Crystal; Space group; Case; Theory; Remark; Specific surface energy [J/m2]
SnPd₆La₂; P3̄m1; (101̄1) face, 7.7 Å thick; optB86b-vdW; doubtful: it includes the strain energy of another functional's geometry; 1.26
BaPtBi; P63/mmc; (11-20) surface, 7.0 Å film; PET-MAD-S 1.6 (machine-learned potential); -; 0.71
Mo₄W₅; C2/m; (100) face, 14.1 Å thick; DFT-PBEsol; -; 4.10
PdRuLa₂; Fm3̄m; (110) face, 5.0 Å thick; DFT-r2SCAN; -; 0.68
NiVSi; Pnma; (010) face, 3.5 Å thick; DFT-PBEsol; -; 2.67
Ni₄Pt₄Fe; I4/mmm; (110) face, 11.1 Å thick; MACE-MPA-0 (machine-learned potential); -; 1.78
epsilon1-Cu₃Ge; -; (001) face, 4.5 Å thick; r2SCAN+SOC; doubtful: it includes the strain energy of another functional's geometry; 0.95
ZnLiNaSe₂; C2/m; (110) face, 7.6 Å thick; optB88-vdW; doubtful: it includes the strain energy of another functional's geometry; 0.59
Ca₄N₂ClI; R3̄m; (112̄0) face, 9.2 Å thick; DFT-HSE06; -; 0.78
Mo₃Ta; P4/nmm; (001) face, 12.7 Å thick; r2SCAN+SOC; doubtful: it includes the strain energy of another functional's geometry; 4.01
InHg₂CuSe₄; Cm; (010) face, 6.3 Å thick; PBEsol+D3; doubtful: it includes the strain energy of another functional's geometry; 0.53
Ag₂Pt₅Mg; I4/mmm; (100) face, 5.9 Å thick; DFT-PBEsol; -; 1.89
HfYP₂; R3̄m; (112̄0) face, 3.8 Å thick; mBEEF; doubtful: it includes the strain energy of another functional's geometry; 1.26
CuPd₃Fe; Cmcm; (001) face, 5.8 Å thick; DFT-HSE06; doubtful: it includes the strain energy of another functional's geometry; 1.55
ErPd2In; Fm-3m; (110) surface, 4.7 Å film; DFT-PBEsol; -; 0.92
GaIn₄AsSb₄; I4̄m2; (100) face, 4.5 Å thick; BEEF-vdW; doubtful: it includes the strain energy of another functional's geometry; 0.34
MnTiSb; Pnma; (010) face, 3.8 Å thick; DFT-r2SCAN; doubtful; 1.11
Pb3Zn2S2Te3; Cm; (010) surface, 4.1 Å film; DFT-HSE06; -; 0.17
V₃Sc₂O₈; C2/m; (100) face, 5.0 Å thick; DFT-r2SCAN; -; 1.68
RhGeO₄; Cmmm; (010) face, 12.6 Å thick; WC; doubtful: it includes the strain energy of another functional's geometry; 1.45
ordered ScSe₀.₈S₀.₂; Immm; (010) face, 10.7 Å thick; PET-MAD-S 1.6 (machine-learned potential); -; 0.43
Zr3Ta2AlC2; P3m1; (11-20) surface, 6.3 Å film; HISS; doubtful: it includes the strain energy of another functional's geometry; 2.51
ZnMn₂Zr₃; P4/mmm; (110) face, 6.8 Å thick; DFT-PBEsol; -; 1.96
HfMgN₂; R3̄m; (101̄0) face, 4.6 Å thick; DFT-PBEsol; -; 3.25
antifluorite Li₂S; Fm3̄m; (110) face, 16.1 Å thick; SevenNet-0 (machine-learned potential); -; 0.44
Sn₄Cu₃Au; P3̄m1; (101̄0) face, 7.2 Å thick; SevenNet-l3i5 (machine-learned potential); -; 0.50
AuMoTi₂; P4/mmm; (110) face, 11.3 Å thick; r2SCAN+SOC; -; 2.05
HfCaN₂; R3̄m; (112̄0) face, 11.4 Å thick; DFT-PBEsol; -; 2.25
Zn₂AuTi; F4̄3m; (110) face, 8.8 Å thick; PET-OMat-S (machine-learned potential); -; 1.13
TiMnF₆; Fm3̄m; (001) face, 11.9 Å thick; HISS; doubtful: it includes the strain energy of another functional's geometry; 0.30
Fe2Co2PtNi; P-3m1; (10-10) surface, 14.0 Å film; DFT-HSE06; doubtful: it includes the strain energy of another functional's geometry; 2.17
Co3NiAl3; R3m; (11-20) surface, 4.0 Å film; DFT-PBEsol; -; 1.99